Q: What does r2SCAN on HSE06 geometries give for iron incorporated on the aluminum sublattice (Fe_Al) in sapphire (Al2O3) (charge -1, spin 2, about C1 symmetry, nucleus: O with 3 Al at 1.82 to 1.94 Å and 1 Fe at 1.95 Å, 1.95 Å from the atom with the most spin)?
A: The e²qQ/h for ¹⁷O is 1.99 MHz and the Voronoi spin population of the atom is 0.088 electrons.

Q: What does r2SCAN on HSE06 geometries give for the nitrogen-hydrogen pair (N_O–H_i) in monoclinic HfO2 (space group P2_1/c) (charge +1, spin 1/2, on the O site with 3 Hf at a mean 2.08 Å, about C1 symmetry, nucleus: O with 4 Hf at 2.16 to 2.30 Å and 1 H at 2.38 Å, 2.87 Å from the atom with the most spin) (remark: this charge is never the stable one)?
A: The e²qQ/h for ¹⁷O is -0.69 MHz and the Voronoi spin population of the atom is 0.022 electrons.

Task: estimate the DD-PBE0 on HSE06 geometries result for Sn on In's site next to Zn on Ga's site in InGaZnO4 (space group P2/m) (Ga and Zn ordered in rows, charge +1, spin 1/2, on the In site with 6 O at a mean 2.19 Å, about Cs symmetry, nucleus: O with 1 Zn at 2.00 Å and 3 In at 2.16 to 2.17 Å, 2.89 Å from the atom with the most spin, mean of 2 alike) (remark: the sign means little, as η is near 1).
Answer: e²qQ/h for ¹⁷O 0.56 MHz

Q: What does r2SCAN on HSE06 geometries give for the fluorine-vacancy pair (F_O–V_Sn) in tetragonal rutile SnO2 (charge -2, spin 1/2, about C1 symmetry, nucleus: O with 3 Sn at 2.07 to 2.08 Å, 2.63 Å from the atom with the most spin)?
A: The e²qQ/h for ¹⁷O is 5.26 MHz and the Voronoi spin population of the atom is 0.082 electrons.

Task: estimate the r2SCAN on HSE06 geometries result for Al on Hf's site in HfZrO4 (space group Pc) (polar orthorhombic phase, Hf and Zr in alternate (001) planes, charge +1, spin 1, about C1 symmetry, nucleus: O with 1 Al at 1.94 Å, 1 Zr at 2.41 Å and 1 Hf at 2.57 Å, with the most spin) (remark: a lower, rearranged state exists).
Answer: e²qQ/h for ¹⁷O -12.9 MHz and Voronoi spin population of the atom 0.842 electrons

Q: What does r2SCAN on HSE06 geometries give for yttrium incorporated on the silicon sublattice (Y_Si) in α-quartz SiO2 (space group P3_221) (charge 0, spin 1/2, about C1 symmetry, nucleus: O with 1 Si at 1.58 Å and 1 Y at 2.07 Å, 2.83 Å from the atom with the most spin)?
A: The e²qQ/h for ¹⁷O is -2.17 MHz and the Voronoi spin population of the atom is 0.050 electrons.

Q: What does r2SCAN on HSE06 geometries give for Na on Ga's site in β-Ga2O3 (space group C2/m) (charge -1, spin 1/2, on the Ga site with 6 O at a mean 2.00 Å, about C1 symmetry, nucleus: O with 2 Ga at 1.90 to 2.05 Å and 1 Na at 2.28 Å, with the most spin)?
A: The e²qQ/h for ¹⁷O is -12.1 MHz and the Voronoi spin population of the atom is 0.775 electrons.

Q: What does r2SCAN on HSE06 geometries give for a titanium-site vacancy (V_Ti) in anatase TiO2 (charge 0, spin 1, about C1 symmetry, nucleus: O with 3 Ti at 1.87 to 2.15 Å, 3.53 Å from the atom with the most spin) (remark: the state is in doubt)?
A: The e²qQ/h for ¹⁷O is -2.23 MHz and the Voronoi spin population of the atom is 0.014 electrons.

Task: estimate the r2SCAN on HSE06 geometries result for an yttrium-site vacancy (V_Y) in cubic Y2O3 (space group Ia-3) (charge +1, spin 1, on the Y site with 6 O at a mean 2.28 Å, about C1 symmetry, nucleus: O with 4 Y at 2.29 to 2.31 Å, 6.38 Å from the atom with the most spin, mean of 2 alike) (remark: the state is in doubt).
Answer: e²qQ/h for ¹⁷O 1.07 MHz and Voronoi spin population of the atom 0.023 electrons

Task: estimate the r2SCAN on HSE06 geometries result for iron incorporated on the zirconium sublattice (Fe_Zr) in monoclinic ZrO2 (charge 0, spin 2, about C1 symmetry, nucleus: O with 1 Fe at 2.00 Å and 3 Zr at 2.20 to 2.36 Å, 2.0 Å from the atom with the most spin) (remark: the ground state is unsure).
Answer: e²qQ/h for ¹⁷O -4.01 MHz and Voronoi spin population of the atom 0.005 electrons

Q: What does r2SCAN on HSE06 geometries give for the vacancy-hydrogen pair (V_Zn–H_i) in ZnO (charge +1, spin 1, about Cs symmetry, nucleus: O with 4 Zn at 1.95 to 1.98 Å, 3.04 Å from the atom with the most spin, mean of 2 alike)?
A: The e²qQ/h for ¹⁷O is -0.67 MHz and the Voronoi spin population of the atom is 0.041 electrons.

Task: estimate the hybrid DFT (HSE06) result for the gallium-vacancy pair (Ga_In–V_In) in bixbyite In2O3 (charge 0, spin 1/2, on the In site with 6 O at a mean 2.19 Å and the In site with 6 O at a mean 2.19 Å, about C1 symmetry, nucleus: O with 1 O at 1.31 Å and 2 In at 2.44 to 2.47 Å, 1.31 Å from the atom with the most spin) (remark: the sign means little, as η is near 1).
Answer: e²qQ/h for ¹⁷O -14.0 MHz and EFG asymmetry (V_xx − V_yy)/V_zz 0.91

Task: estimate the r2SCAN on HSE06 geometries result for an oxygen-vacancy complex (O_C–V_C) in diamond (C) (charge -1, spin 3/2, about Cs symmetry, nucleus: O with 2 C at 1.42 Å, part of the defect, 2.05 Å from the atom with the most spin) (remark: the ground state is unsure).
Answer: e²qQ/h for ¹⁷O -12.0 MHz and Voronoi spin population of the atom 0.130 electrons